alpha-Al2O3 [R-3c], vacancy of Al next to interstitial H, charge -1, spin 1/2, about C1 symmetry, nucleus: Al with 6 O at 1.75 to 2.08 Å, 1.94 Å from the atom with the most spin by HSE06 => quadrupole coupling eQVzz/h of ²⁷Al -5.72 MHz, field-gradient asymmetry η 0.40, net spin on the atom (in its Voronoi cell) -0.006 electrons, net s spin on the atom (in its PAW sphere) -0.002 electrons, net p spin on the atom (in its PAW sphere) -0.003 electrons, net d spin on the atom (in its PAW sphere) -0.001 electrons
AlN, C_{N} center, charge +2, spin 1/2, about Cs symmetry, nucleus: Al with 4 N at 1.86 to 2.01 Å, 3.02 Å from the atom with the most spin, mean of 2 alike by HSE06 (remark: this charge is never the stable one; the ground state is unsure) => quadrupole coupling eQVzz/h of ²⁷Al 10.5 MHz, field-gradient asymmetry η 0.40, net spin on the atom (in its Voronoi cell) 0.013 electrons, net s spin on the atom (in its PAW sphere) 0.003 electrons, net p spin on the atom (in its PAW sphere) 0.006 electrons, net d spin on the atom (in its PAW sphere) 0.002 electrons
Si, Al_{Si}-Fe_{i} associate, charge +1, spin 2, about Cs symmetry, nucleus: Al with 4 Si at 2.37 to 2.51 Å and 1 Fe at 2.45 Å, part of the defect, 2.45 Å from the atom with the most spin by r²SCAN on HSE06 geometries => quadrupole coupling eQVzz/h of ²⁷Al -14.2 MHz, net spin on the atom (in its Voronoi cell) 0.095 electrons
GaN, Al_{Ga}-N_{i} associate, charge +2, spin 1/2, about C1 symmetry, nucleus: Al with 4 N at 1.84 to 1.91 Å, part of the defect, 1.91 Å from the atom with the most spin by HSE06 => quadrupole coupling eQVzz/h of ²⁷Al 19.6 MHz, field-gradient asymmetry η 0.16, net spin on the atom (in its Voronoi cell) 0.012 electrons, net s spin on the atom (in its PAW sphere) 0.001 electrons, net p spin on the atom (in its PAW sphere) 0.003 electrons, net d spin on the atom (in its PAW sphere) 0.004 electrons
tetragonal HfSiO4 [I41/amd], Al_{Si} center, charge 0, spin 1/2, about Cs symmetry, nucleus: Al with 4 O at 1.70 to 1.82 Å, part of the defect, 1.82 Å from the atom with the most spin by HSE06 (remark: a lower, rearranged state exists; the sign means little, as η is near 1) => quadrupole coupling eQVzz/h of ²⁷Al 13.9 MHz, field-gradient asymmetry η 0.92